Relaxed structures from a DFT study of In on Si's site at the Si core of the Frank partial of vacancy type in SiC (P63mc)

They can include metastable forms and reference structures, such as a clean host or a free molecule. Learned potentials proposed many of the starting structures, and made any amorphous part.

The defect in the dipole's cell (C360InSi359, net moment 1 μB), relaxed in r2SCAN:
720
Lattice="15.9459 -19.0004 0.0069 16.0182 19.0004 0.1043 0 0 12.3107" pbc="T T T"
C 15.935 -9.068 0.031
Si 19.471 -8.435 0.049
C 21.248 -9.003 0.052
C 14.195 -6.483 0.051
C 19.475 -6.549 0.073
Si 15.983 -5.928 0.07
Si 21.231 -5.869 0.076
C 16.029 -4.058 0.107
C 21.24 -4.004 0.096
C 10.71 -3.705 0.071
Si 17.795 -3.438 0.112
Si 12.552 -3.338 0.106
C 8.99 2.868 0.118
Si 21.252 3.99 0.148
C 10.69 5.602 0.116
Si 7.114 5.746 0.065
C 16.012 5.926 0.124
C 21.276 5.852 0.107
Si 12.462 6.375 0.12
Si 17.773 6.57 0.116
C 7.124 7.648 0.064
C 12.469 8.248 0.097
C 17.77 8.461 0.091
Si 10.661 8.68 0.087
Si 15.993 9.077 0.091
C 10.661 10.555 0.066
C 17.875 -1.565 0.152
C 12.692 -1.511 0.19
Si 10.988 -0.872 0.249
Si 16.138 -0.936 0.163
Si 21.367 -0.916 0.153
C 16.128 0.928 0.195
Si 19.545 1.549 0.225
Si 14.396 1.55 0.209
C 14.296 3.407 0.164
C 19.495 3.42 0.158
Si 10.74 3.752 0.154
Si 16.037 4.055 0.154
C 11.046 0.915 0.295
C 21.279 0.915 0.308
Si 9.238 1.044 0.398
Si 6.326 0.248 1.222
C 4.489 -0.356 1.348
C 25.26 0.469 1.345
C 7.999 -3.322 1.4
C 2.632 -2.901 1.443
Si 4.452 -2.31 1.416
Si 0.775 0.323 1.423
C 16.781 -16.747 1.467
C 18.616 -14.197 1.519
C 13.234 -14.015 1.5
Si 15.032 -13.476 1.512
Si 20.401 -13.517 1.547
C 15.043 -11.559 1.542
C 9.729 -11.087 1.518
Si 13.286 -10.814 1.536
C 7.945 -8.382 1.5
Si 11.515 -8.143 1.538
C 6.166 -5.674 1.475
Si 7.97 -5.231 1.458
Si 24.242 -1.113 1.539
C 30.885 -0.302 1.531
Si 27.191 0.613 1.478
C 6.346 2.286 1.475
Si 2.656 2.881 1.468
C 20.4 -11.59 1.574
Si 18.606 -10.993 1.562
C 18.596 -9.095 1.582
C 13.266 -8.922 1.555
C 23.919 -8.76 1.604
Si 16.829 -8.454 1.578
Si 22.114 -8.312 1.597
C 16.841 -6.566 1.605
C 22.105 -6.447 1.614
C 11.521 -6.26 1.557
Si 18.608 -5.937 1.616
Si 13.341 -5.831 1.593
Si 23.853 -5.721 1.603
C 18.641 -4.065 1.645
C 13.398 -3.98 1.641
C 23.794 -3.907 1.618
Si 20.393 -3.407 1.645
Si 9.814 -3.02 1.614
Si 25.455 -3.023 1.596
C 27.357 2.58 1.576
Si 29.188 3.051 1.574
Si 8.034 3.312 1.63
Si 23.879 3.804 1.577
C 8.027 5.214 1.618
C 23.932 5.653 1.588
Si 25.752 6.016 1.601
Si 9.778 6.098 1.647
Si 20.416 6.508 1.643
C 9.796 7.975 1.629
Si 7.98 8.369 1.607
C 15.126 8.417 1.635
C 20.418 8.391 1.621
Si 23.993 8.727 1.607
Si 13.332 8.939 1.631
Si 18.656 9.076 1.625
C 13.324 10.831 1.609
C 18.643 10.974 1.606
Si 11.515 11.294 1.604
Si 22.201 11.414 1.601
Si 16.858 11.631 1.604
C 11.501 13.196 1.592
C 16.845 13.552 1.583
Si 13.236 14.081 1.602
Si 18.636 14.172 1.575
Si 14.976 16.734 1.575
Si 15.185 -3.418 1.652
C 29.212 -3.017 1.72
C 15.279 -1.554 1.7
C 20.492 -1.545 1.685
Si 13.556 -0.916 1.727
Si 18.737 -0.938 1.696
Si 16.964 1.561 1.733
C 11.681 3.319 1.706
C 16.898 3.436 1.697
C 22.094 3.361 1.691
Si 13.416 3.99 1.697
Si 18.645 4.054 1.692
C 13.373 5.837 1.663
C 18.642 5.929 1.658
Si 15.129 6.534 1.659
C 9.937 -1.182 1.819
C 13.571 0.925 1.758
C 18.698 0.926 1.754
Si 11.837 1.509 1.809
Si 22.172 1.514 1.887
C 8.765 -0.103 2.063
C 7.304 -0.57 2.574
Si 24.48 1.279 2.832
Si 7.178 -2.524 2.893
Si 3.552 0.309 2.919
C 14.039 -16.681 3.002
Si 15.867 -16.094 3.011
C 15.912 -14.166 3.046
Si 12.38 -13.285 3.044
Si 8.848 -7.849 3.038
C 8.835 -5.948 3.016
Si 5.312 -4.952 3.006
C 5.348 -3.002 2.965
C 1.718 -0.323 2.953
C 28.063 -0.253 3.029
C 3.584 2.239 2.998
Si 5.394 2.913 3.024
Si 17.709 -13.552 3.061
C 17.716 -11.634 3.093
C 12.383 -11.371 3.07
Si 15.941 -10.964 3.088
Si 21.262 -10.887 3.122
Si 10.636 -10.562 3.06
C 15.935 -9.069 3.11
C 21.248 -9.002 3.132
C 10.601 -8.67 3.071
Si 14.179 -8.362 3.102
Si 19.471 -8.435 3.128
Si 24.798 -8.046 3.141
C 14.195 -6.484 3.129
C 24.795 -6.179 3.139
Si 15.982 -5.928 3.148
Si 10.662 -5.573 3.096
Si 26.525 -5.279 3.131
C 10.71 -3.705 3.149
C 26.487 -3.356 3.126
Si 22.971 -3.321 3.146
Si 28.181 -2.371 3.114
C 23.154 -1.422 3.112
Si 29.953 0.357 3.066
C 24.698 3.101 3.095
Si 26.541 3.352 3.116
C 5.381 4.869 3.078
C 26.597 5.27 3.14
Si 7.114 5.746 3.144
Si 23.074 6.332 3.139
C 7.124 7.647 3.143
C 23.076 8.208 3.145
C 10.662 10.554 3.144
C 21.305 10.847 3.143
C 15.981 10.97 3.148
Si 14.18 11.541 3.149
Si 19.538 11.584 3.141
C 14.162 13.461 3.139
C 19.531 13.506 3.118
Si 15.933 14.182 3.123
C 15.935 16.115 3.11
Si 17.734 16.747 3.09
C 19.475 -6.549 3.152
Si 21.23 -5.868 3.155
C 16.028 -4.058 3.185
C 21.234 -4.003 3.182
Si 17.794 -3.438 3.19
Si 12.552 -3.338 3.183
C 17.874 -1.565 3.23
Si 16.138 -0.936 3.241
Si 21.363 -0.914 3.231
C 8.99 2.867 3.196
C 14.296 3.407 3.241
C 19.494 3.421 3.235
Si 10.74 3.752 3.232
Si 21.251 3.99 3.225
Si 16.037 4.055 3.232
C 10.689 5.602 3.194
C 16.012 5.926 3.202
C 21.276 5.852 3.184
Si 12.461 6.375 3.197
Si 17.773 6.569 3.194
C 12.469 8.247 3.175
C 17.771 8.459 3.169
Si 10.66 8.679 3.165
Si 21.321 8.956 3.155
Si 15.995 9.073 3.169
C 12.692 -1.511 3.268
Si 10.988 -0.872 3.326
C 16.128 0.929 3.273
Si 14.396 1.55 3.287
Si 19.544 1.55 3.303
C 11.047 0.915 3.372
C 21.277 0.916 3.385
Si 9.238 1.044 3.476
Si 6.327 0.249 4.299
C 4.49 -0.355 4.426
C 25.258 0.462 4.422
C 16.779 -16.751 4.545
Si 7.971 -5.231 4.536
C 8.001 -3.322 4.477
C 2.641 -2.902 4.524
Si 4.458 -2.31 4.496
Si 0.78 0.322 4.5
Si 27.189 0.532 4.548
Si 2.655 2.88 4.545
C 18.615 -14.199 4.597
C 13.23 -14.029 4.577
Si 15.028 -13.483 4.589
Si 20.4 -13.517 4.624
C 15.04 -11.564 4.62
C 9.728 -11.088 4.596
Si 18.605 -10.995 4.64
Si 13.285 -10.816 4.614
C 13.266 -8.923 4.633
C 7.945 -8.383 4.577
Si 11.515 -8.143 4.616
C 11.521 -6.26 4.635
C 6.167 -5.674 4.552
Si 24.232 -1.108 4.615
C 30.891 -0.307 4.612
C 6.347 2.286 4.553
C 27.362 2.532 4.638
Si 29.183 3.031 4.65
Si 14.973 16.748 4.632
C 20.399 -11.591 4.652
C 18.596 -9.097 4.66
C 23.922 -8.754 4.679
Si 16.829 -8.455 4.656
Si 22.117 -8.308 4.674
C 16.841 -6.566 4.683
C 22.114 -6.441 4.69
Si 18.608 -5.937 4.694
Si 13.341 -5.831 4.67
Si 23.865 -5.714 4.678
C 18.638 -4.064 4.725
C 13.397 -3.98 4.718
C 23.837 -3.895 4.678
Si 15.184 -3.418 4.729
Si 20.389 -3.405 4.725
Si 9.815 -3.02 4.691
Si 25.497 -2.986 4.666
C 29.11 -2.943 4.67
Si 8.034 3.312 4.708
Si 23.878 3.803 4.654
C 8.027 5.214 4.696
C 23.931 5.652 4.666
C 13.373 5.837 4.741
C 18.642 5.929 4.736
Si 25.752 6.015 4.68
Si 9.778 6.098 4.724
Si 15.129 6.534 4.737
Si 20.416 6.508 4.721
C 9.795 7.975 4.706
Si 7.981 8.372 4.684
C 15.125 8.416 4.713
C 20.418 8.391 4.699
Si 23.993 8.727 4.685
Si 13.33 8.936 4.71
Si 18.656 9.075 4.703
C 13.32 10.828 4.688
C 18.645 10.973 4.684
Si 11.512 11.293 4.68
Si 22.202 11.414 4.679
Si 16.86 11.629 4.682
C 11.498 13.203 4.669
C 16.85 13.55 4.663
Si 13.223 14.077 4.661
Si 18.641 14.171 4.654
C 15.278 -1.554 4.778
C 20.49 -1.544 4.764
Si 13.556 -0.916 4.805
Si 18.735 -0.937 4.774
C 13.571 0.925 4.835
C 18.698 0.927 4.832
Si 16.964 1.561 4.811
C 11.681 3.319 4.783
C 16.898 3.436 4.775
C 22.093 3.361 4.769
Si 13.416 3.99 4.775
Si 18.645 4.054 4.77
C 9.937 -1.182 4.896
Si 11.837 1.509 4.886
Si 22.172 1.514 4.962
C 8.766 -0.103 5.14
C 7.305 -0.57 5.652
Si 24.483 1.276 5.909
C 5.353 -3.002 6.043
Si 7.18 -2.524 5.971
C 1.717 -0.325 6.031
Si 3.553 0.308 5.997
C 14.038 -16.688 6.08
Si 15.866 -16.096 6.09
C 15.91 -14.169 6.124
Si 17.707 -13.554 6.139
Si 12.379 -13.291 6.12
C 12.382 -11.375 6.148
Si 10.636 -10.561 6.137
C 10.602 -8.67 6.148
Si 8.848 -7.849 6.116
C 8.835 -5.948 6.093
Si 5.314 -4.952 6.084
C 28.058 -0.267 6.114
Si 29.955 0.353 6.148
C 3.583 2.239 6.076
Si 5.394 2.913 6.101
C 17.715 -11.636 6.171
Si 15.94 -10.966 6.164
Si 21.262 -10.886 6.199
C 15.934 -9.07 6.187
C 21.25 -9 6.208
Si 14.178 -8.362 6.179
Si 19.472 -8.435 6.205
Si 24.798 -8.044 6.219
C 14.195 -6.484 6.206
C 19.478 -6.548 6.228
C 24.798 -6.175 6.217
Si 15.981 -5.928 6.225
Si 21.235 -5.867 6.231
Si 10.662 -5.573 6.174
Si 26.524 -5.273 6.213
C 10.71 -3.705 6.227
Si 22.99 -3.319 6.215
C 26.487 -3.345 6.207
Si 28.159 -2.344 6.178
C 23.157 -1.422 6.189
C 24.698 3.097 6.171
Si 26.543 3.331 6.186
C 5.381 4.869 6.155
C 26.598 5.258 6.211
Si 7.114 5.747 6.221
Si 23.073 6.333 6.216
C 7.125 7.649 6.22
C 23.076 8.208 6.222
C 17.77 8.46 6.246
Si 10.66 8.679 6.242
Si 21.321 8.956 6.233
Si 15.993 9.075 6.247
C 10.662 10.555 6.221
C 21.306 10.847 6.22
C 15.977 10.974 6.225
Si 14.176 11.545 6.221
Si 19.539 11.584 6.218
C 14.153 13.482 6.201
C 19.535 13.505 6.196
Si 15.931 14.182 6.195
C 15.91 16.113 6.172
Si 17.729 16.747 6.161
C 16.026 -4.058 6.262
C 21.247 -4.001 6.252
Si 17.791 -3.437 6.267
Si 12.551 -3.338 6.261
C 17.873 -1.564 6.308
C 12.692 -1.511 6.345
Si 16.137 -0.935 6.319
Si 21.364 -0.914 6.308
C 8.991 2.867 6.273
C 14.296 3.407 6.319
C 19.494 3.421 6.313
Si 10.74 3.752 6.309
Si 21.251 3.99 6.303
Si 16.037 4.055 6.31
C 10.689 5.602 6.272
C 16.012 5.926 6.28
C 21.275 5.852 6.262
Si 12.461 6.373 6.275
Si 17.773 6.569 6.271
C 12.468 8.245 6.253
Si 10.988 -0.872 6.404
C 16.128 0.929 6.351
Si 14.396 1.55 6.364
Si 19.545 1.55 6.38
C 11.047 0.915 6.45
C 21.28 0.916 6.463
Si 9.238 1.044 6.554
Si 6.327 0.249 7.377
C 4.491 -0.355 7.503
C 25.258 0.462 7.501
C 16.779 -16.751 7.623
C 6.167 -5.674 7.631
Si 7.971 -5.231 7.614
C 8 -3.322 7.556
C 2.641 -2.902 7.593
Si 4.458 -2.31 7.569
Si 0.78 0.323 7.58
Si 27.189 0.533 7.636
C 6.347 2.286 7.63
Si 2.655 2.88 7.623
C 18.615 -14.199 7.674
C 13.231 -14.028 7.654
Si 15.028 -13.483 7.667
Si 20.4 -13.517 7.701
C 15.04 -11.564 7.698
C 20.399 -11.591 7.728
C 9.728 -11.086 7.671
Si 18.605 -10.995 7.716
Si 13.285 -10.816 7.69
C 18.596 -9.096 7.736
C 13.266 -8.923 7.71
Si 16.829 -8.455 7.732
C 7.945 -8.382 7.655
Si 11.515 -8.143 7.693
C 11.521 -6.26 7.713
Si 13.341 -5.831 7.748
C 29.11 -2.941 7.696
Si 24.233 -1.108 7.696
C 30.892 -0.306 7.69
C 27.362 2.534 7.714
Si 29.184 3.031 7.729
Si 23.878 3.805 7.73
C 23.931 5.653 7.742
C 11.498 13.204 7.744
C 16.85 13.55 7.735
Si 13.223 14.078 7.734
Si 18.641 14.171 7.729
Si 14.973 16.748 7.707
C 23.922 -8.753 7.756
Si 22.117 -8.308 7.752
C 16.841 -6.566 7.76
C 22.114 -6.441 7.766
Si 18.608 -5.937 7.769
Si 23.865 -5.714 7.758
C 18.638 -4.064 7.797
C 13.397 -3.98 7.796
C 23.837 -3.895 7.753
Si 15.184 -3.418 7.807
Si 20.389 -3.405 7.795
Si 9.815 -3.02 7.769
Si 25.498 -2.985 7.754
C 20.491 -1.544 7.84
Si 8.034 3.312 7.785
C 22.093 3.362 7.846
Si 18.645 4.054 7.847
C 8.027 5.214 7.772
C 13.373 5.837 7.819
C 18.642 5.929 7.814
Si 25.751 6.016 7.752
Si 9.778 6.098 7.802
Si 15.129 6.534 7.814
Si 20.416 6.508 7.799
C 9.795 7.976 7.784
Si 7.981 8.372 7.761
C 15.125 8.417 7.79
C 20.418 8.391 7.776
Si 23.993 8.727 7.762
Si 13.33 8.936 7.786
Si 18.656 9.075 7.78
C 13.32 10.828 7.761
C 18.645 10.973 7.761
Si 11.512 11.293 7.757
Si 22.202 11.414 7.757
Si 16.86 11.629 7.758
C 15.278 -1.554 7.856
Si 13.556 -0.916 7.883
Si 18.736 -0.937 7.851
C 13.571 0.925 7.913
C 18.699 0.927 7.909
Si 16.964 1.561 7.889
C 11.681 3.319 7.861
C 16.898 3.436 7.852
Si 13.416 3.99 7.853
C 9.937 -1.182 7.974
Si 11.837 1.509 7.964
Si 22.174 1.515 8.041
C 8.765 -0.103 8.218
C 7.304 -0.57 8.73
Si 7.178 -2.524 9.049
Si 24.484 1.281 8.987
C 5.348 -3.002 9.121
C 1.719 -0.323 9.108
Si 3.553 0.309 9.075
C 14.039 -16.681 9.159
Si 15.868 -16.093 9.169
C 15.912 -14.166 9.201
Si 17.709 -13.552 9.217
Si 12.38 -13.283 9.196
C 17.716 -11.634 9.248
C 12.383 -11.37 9.225
Si 15.941 -10.964 9.241
Si 10.636 -10.561 9.214
C 10.601 -8.67 9.225
Si 8.848 -7.849 9.194
C 8.835 -5.948 9.171
Si 5.312 -4.952 9.161
Si 28.182 -2.368 9.244
C 28.062 -0.252 9.198
Si 29.954 0.357 9.229
C 3.584 2.24 9.153
Si 5.394 2.913 9.179
C 24.698 3.104 9.246
C 5.381 4.87 9.233
C 15.935 16.115 9.235
Si 17.735 16.747 9.231
Si 21.262 -10.886 9.276
C 15.935 -9.069 9.263
C 21.248 -9.001 9.283
Si 14.179 -8.362 9.256
Si 19.471 -8.435 9.281
Si 24.798 -8.046 9.297
C 14.195 -6.483 9.284
C 19.475 -6.548 9.304
C 24.796 -6.179 9.295
Si 15.982 -5.928 9.302
Si 21.23 -5.868 9.307
Si 10.662 -5.573 9.252
Si 26.525 -5.278 9.295
C 16.028 -4.058 9.34
C 21.235 -4.003 9.322
C 10.71 -3.705 9.305
Si 17.794 -3.438 9.344
C 26.488 -3.355 9.289
Si 12.551 -3.338 9.339
Si 22.972 -3.321 9.284
C 23.156 -1.421 9.266
Si 26.541 3.357 9.255
C 26.597 5.273 9.283
C 10.689 5.602 9.349
Si 7.114 5.746 9.298
C 21.276 5.853 9.339
Si 23.074 6.333 9.293
Si 17.773 6.569 9.349
C 7.124 7.648 9.296
C 12.469 8.247 9.33
C 23.076 8.209 9.3
C 17.771 8.459 9.324
Si 10.66 8.679 9.32
Si 21.321 8.956 9.311
Si 15.995 9.074 9.324
C 10.662 10.554 9.298
C 21.305 10.847 9.298
C 15.981 10.971 9.301
Si 14.18 11.542 9.292
Si 19.538 11.585 9.296
C 14.162 13.462 9.263
C 19.531 13.506 9.274
Si 15.932 14.183 9.267
C 17.875 -1.565 9.385
C 12.692 -1.511 9.423
Si 16.138 -0.936 9.397
Si 21.364 -0.914 9.386
C 16.128 0.929 9.428
Si 14.396 1.55 9.442
C 8.99 2.867 9.351
C 14.296 3.407 9.397
C 19.494 3.421 9.391
Si 10.74 3.752 9.387
Si 21.251 3.99 9.381
Si 16.037 4.055 9.388
C 16.012 5.926 9.357
Si 12.461 6.375 9.353
Si 10.988 -0.872 9.482
C 11.046 0.915 9.528
C 21.28 0.917 9.541
Si 19.546 1.55 9.458
Si 9.238 1.044 9.631
Si 6.326 0.248 10.455
C 7.999 -3.322 10.633
C 29.212 -3.011 10.647
Si 4.452 -2.31 10.65
C 4.489 -0.356 10.581
C 25.262 0.472 10.576
C 16.782 -16.747 10.701
C 13.235 -14.014 10.73
Si 15.032 -13.475 10.745
C 9.729 -11.086 10.749
C 7.945 -8.382 10.733
C 6.166 -5.674 10.708
Si 7.97 -5.231 10.692
C 2.632 -2.901 10.675
Si 0.776 0.323 10.657
Si 27.195 0.616 10.701
C 6.346 2.286 10.708
Si 2.656 2.881 10.701
C 18.616 -14.197 10.752
Si 20.401 -13.517 10.779
C 15.043 -11.558 10.775
C 20.4 -11.59 10.806
Si 18.606 -10.993 10.794
Si 13.286 -10.813 10.768
C 18.596 -9.095 10.813
C 13.266 -8.921 10.787
C 23.919 -8.76 10.831
Si 16.829 -8.454 10.81
Si 22.114 -8.311 10.828
Si 11.515 -8.143 10.771
C 16.841 -6.565 10.837
C 22.105 -6.447 10.842
C 11.521 -6.26 10.79
Si 18.608 -5.937 10.847
Si 13.341 -5.831 10.825
Si 23.854 -5.721 10.833
C 23.795 -3.906 10.813
Si 9.814 -3.02 10.847
Si 25.457 -3.023 10.826
Si 24.244 -1.112 10.771
C 30.888 -0.301 10.769
C 27.358 2.586 10.774
Si 29.189 3.053 10.804
Si 23.879 3.805 10.809
C 23.932 5.654 10.82
Si 25.752 6.017 10.831
Si 7.98 8.369 10.837
Si 23.993 8.727 10.84
C 13.324 10.831 10.84
C 18.643 10.974 10.839
Si 11.515 11.295 10.834
Si 22.201 11.414 10.834
Si 16.858 11.631 10.836
C 11.501 13.198 10.821
C 16.845 13.552 10.814
Si 13.235 14.086 10.794
Si 18.636 14.172 10.808
Si 14.978 16.735 10.764
C 18.641 -4.064 10.876
C 13.398 -3.98 10.874
Si 15.185 -3.418 10.885
Si 20.393 -3.406 10.875
C 15.279 -1.554 10.933
C 20.493 -1.545 10.918
Si 18.737 -0.938 10.929
Si 8.034 3.312 10.863
C 11.681 3.319 10.938
C 16.898 3.436 10.93
C 22.094 3.362 10.924
Si 13.416 3.99 10.931
Si 18.645 4.054 10.925
C 8.027 5.214 10.85
C 13.373 5.837 10.897
C 18.642 5.93 10.892
Si 9.778 6.098 10.88
Si 15.129 6.535 10.892
Si 20.416 6.508 10.876
C 9.796 7.975 10.861
C 15.126 8.417 10.868
C 20.418 8.391 10.854
Si 13.332 8.94 10.865
Si 18.656 9.076 10.858
Si 13.556 -0.916 10.96
C 13.571 0.925 10.991
C 18.699 0.926 10.987
Si 11.837 1.509 11.042
Si 16.965 1.561 10.967
C 9.937 -1.182 11.052
Si 22.174 1.515 11.121
C 8.765 -0.103 11.296
C 7.304 -0.57 11.807
Si 7.177 -2.524 12.126
Si 24.482 1.28 12.065
C 14.061 -16.642 12.235
Si 15.877 -16.075 12.245
C 8.835 -5.948 12.249
Si 5.31 -4.952 12.239
C 5.347 -3.002 12.198
C 1.715 -0.324 12.186
Si 3.551 0.308 12.152
C 3.583 2.239 12.231
C 15.92 -14.153 12.279
Si 17.713 -13.546 12.294
Si 12.382 -13.281 12.276
C 17.719 -11.63 12.326
C 12.384 -11.369 12.303
Si 15.943 -10.962 12.32
Si 10.636 -10.561 12.292
C 10.601 -8.669 12.303
Si 14.179 -8.361 12.334
Si 8.847 -7.849 12.271
Si 10.662 -5.573 12.329
In 28.093 -2.208 12.338
C 23.16 -1.424 12.344
C 28.076 0.024 12.259
Si 29.958 0.416 12.3
Si 5.394 2.913 12.257
C 24.699 3.103 12.326
Si 26.542 3.355 12.341
C 5.381 4.87 12.311
C 15.907 16.114 12.328
Si 17.719 16.747 12.316
Si 21.262 -10.887 12.354
Si 24.79 -8.056 12.374
C 24.776 -6.201 12.373
Si 26.496 -5.309 12.369
C 26.304 -3.478 12.366
Si 22.982 -3.324 12.37
C 26.599 5.272 12.367
Si 23.074 6.333 12.371
C 23.076 8.209 12.378
Si 21.321 8.956 12.388
C 21.304 10.847 12.376
C 15.977 10.976 12.38
Si 14.175 11.553 12.375
Si 19.537 11.585 12.374
C 14.151 13.487 12.356
C 19.53 13.506 12.351
Si 15.925 14.186 12.35
